At the HSE06 + SOC level, the Zn₀.₁₂₅Mg₀.₈₇₅Se₀.₅₆₂₅Te₀.₄₃₇₅–Zn₀.₇₅Cd₀.₂₅Se₀.₁₈₇₅Te₀.₈₁₂₅ heterointerface on GaSb(001) shows a ΔEc (second layer relative to the first layer) of -0.250 eV, a ΔEv (first layer relative to the second layer) of -0.857 eV, a computed Eg(first layer) of 2.730 eV and a computed Eg(second layer) of 1.623 eV.
At the a dielectric-dependent hybrid + SOC level, the BiScO₃–Ba₀.₅Sr₀.₅HfO₃ heterointerface on Ba₀.₅Sr₀.₅HfO₃(001) (remark: this method failed a lab check: barrier for electrons) shows a ΔEc (second layer relative to the first layer) of 1.589 eV.
At the a dielectric-dependent hybrid + SOC level, the Ba₀.₅Sr₀.₅ZrO₃–PbSnO₃ heterointerface on LaInO₃(001) (remark: this method failed a lab check: barrier for electrons) shows a ΔEc (second layer relative to the first layer) of -1.685 eV.
According to HSE06 + SOC, the InSb–In₀.₆₈₇₅Ga₀.₃₁₂₅Sb heterointerface on In₀.₆₈₇₅Ga₀.₃₁₂₅Sb(001) has a ΔEc (second layer relative to the first layer) of -0.084 eV, a ΔEv (first layer relative to the second layer) of 0.071 eV, a computed Eg(first layer) of 0.110 eV and a computed Eg(second layer) of 0.096 eV.
At the HSE06 + SOC level, the Si₀.₅₆₂₅Ge₀.₄₃₇₅–Si₀.₄₀₆₂₅Ge₀.₅₉₃₇₅ heterointerface on Si₀.₅Ge₀.₅(001) shows a ΔEc (second layer relative to the first layer) of 0.140 eV, a ΔEv (first layer relative to the second layer) of -0.140 eV, a computed Eg(first layer) of 0.955 eV and a computed Eg(second layer) of 0.955 eV.
At the HSE06 + SOC level, the AlP₀.₆₂₅Sb₀.₃₇₅–Al₀.₃₁₂₅Ga₀.₆₈₇₅As heterointerface on Al₀.₆₂₅Ga₀.₃₇₅As(001) shows a ΔEc (second layer relative to the first layer) of 0.254 eV, a ΔEv (first layer relative to the second layer) of 0.124 eV, a computed Eg(first layer) of 1.325 eV and a computed Eg(second layer) of 1.704 eV.
According to HSE06 + SOC, the InAs₀.₇₅Sb₀.₂₅–In₀.₁₂₅Ga₀.₈₇₅Sb heterointerface on InAs(001) has a ΔEc (second layer relative to the first layer) of 0.771 eV, a ΔEv (first layer relative to the second layer) of -0.366 eV, a computed Eg(first layer) of 0.063 eV and a computed Eg(second layer) of 0.468 eV.
At the HSE06 + SOC level, the MgS–ZnS₀.₄₃₇₅Se₀.₅₆₂₅ heterointerface on GaAs(001) shows a ΔEc (second layer relative to the first layer) of -0.531 eV, a ΔEv (first layer relative to the second layer) of -1.461 eV, a computed Eg(first layer) of 4.534 eV and a computed Eg(second layer) of 2.542 eV.
At the HSE06 + SOC level, the In₀.₆₈₇₅Ga₀.₃₁₂₅P₀.₄₃₇₅Sb₀.₅₆₂₅–Al₀.₅₆₂₅Ga₀.₄₃₇₅As₀.₂₅Sb₀.₇₅ heterointerface on GaSb(001) shows a ΔEc (second layer relative to the first layer) of 0.652 eV, a ΔEv (first layer relative to the second layer) of -0.051 eV, a computed Eg(first layer) of 0.567 eV and a computed Eg(second layer) of 1.169 eV.
At the HSE06 + SOC level, the In₀.₈₇₅Ga₀.₁₂₅As–InAs₀.₆₂₅P₀.₃₇₅ heterointerface on InP(001) shows a ΔEc (second layer relative to the first layer) of 0.167 eV, a ΔEv (first layer relative to the second layer) of 0.161 eV, a computed Eg(first layer) of 0.369 eV and a computed Eg(second layer) of 0.697 eV.
At the HSE06 + SOC level, the In₀.₃₁₂₅Al₀.₆₈₇₅Sb–InAs heterointerface on InAs(001) shows a ΔEc (second layer relative to the first layer) of -1.357 eV, a ΔEv (first layer relative to the second layer) of 0.473 eV, a computed Eg(first layer) of 1.184 eV and a computed Eg(second layer) of 0.300 eV.
According to HSE06 + SOC, the In₀.₄₃₇₅Ga₀.₅₆₂₅Sb–In₀.₄₃₇₅Al₀.₅₆₂₅Sb heterointerface on In₀.₄₃₇₅Al₀.₅₆₂₅Sb(001) has a ΔEc (second layer relative to the first layer) of 0.660 eV, a ΔEv (first layer relative to the second layer) of 0.277 eV, a computed Eg(first layer) of 0.180 eV and a computed Eg(second layer) of 1.117 eV.